DFT results

Q: What does r²SCAN+U+rVV10 give for As8FeO24Pb3 (space group C2/m, monoclinic) (remark: the magnetic order is undecided)?
A: The net magnetic moment is 0.11 μB per atom.